Calculated properties

| Crystal | Symmetry | Method | Photon energy at which the direct absorption coefficient reaches 1 μm⁻¹ [eV] | Calculated offset of the absorption onset above the band gap [eV] | Photon energy at which the direct absorption coefficient reaches 10 μm⁻¹ [eV] | Coefficient of direct absorption for 589 nm light [per μm] | Ideal solar cell efficiency for a 0.5 μm thick absorber with direct absorption only [%] |
|---|---|---|---|---|---|---|---|
| YAuS2 | R-3m, #166 | r2SCAN+rVV10 shifted to the HSE06 gap | 3.51 | 0.76 | 3.73 | 0.00 | 0.9 |
| FrFeI3 | C2/c | r2SCAN+U+rVV10 shifted to the HSE06 gap | 3.51 | 0.17 | 3.82 | 0.00 | 1.1 |
| Ca4PbS5 | C2/m, #12 | r2SCAN shifted to the HSE06 gap | 3.97 | 0.71 | 4.32 | 0.00 | 0.4 |
| C18H26Mo4N6O14 | P-1, #2 | r2SCAN+rVV10 shifted to the HSE06 gap | 4.34 | 0.51 | 4.95 | 0.00 | 0.0 |
| YScCr2O6 | R3, #146 | r2SCAN+U shifted to the HSE06 gap | 4.71 | 0.10 | 5.11 | 0.00 | 0.0 |
| SrNi2(AsO4)2 | R-3, #148 | r2SCAN+U shifted to the HSE06 gap | 5.42 | 0.60 | 5.61 | 0.00 | 0.0 |
| C14H10N2O5Zn | P2/c | r2SCAN+rVV10 shifted to the HSE06 gap | 3.01 | 0.14 | 3.48 | 0.00 | 4.5 |
| C12H18CdN10O10P2 | P-1 | r2SCAN+rVV10 shifted to the HSE06 gap | 4.37 | 0.07 | 4.55 | 0.00 | 0.0 |
| NbVO4 | P2/c, #13 | r2SCAN+U shifted to the HSE06 gap | 2.95 | 0.11 | 3.20 | 0.00 | 5.1 |
| BaSr2O3 | Immm, #71 | r2SCAN shifted to the HSE06 gap | 4.28 | 0.36 | 5.14 | 0.00 | 0.0 |
| C14H19BO4 | P2_1, #4 | r2SCAN+rVV10 shifted to the HSE06 gap | 4.96 | 0.00 | 5.07 | 0.00 | 0.0 |
| AmCmV2O8 | I-4m2 | r2SCAN shifted to the HSE06 gap | 3.13 | 0.00 | 4.58 | 0.00 | 1.3 |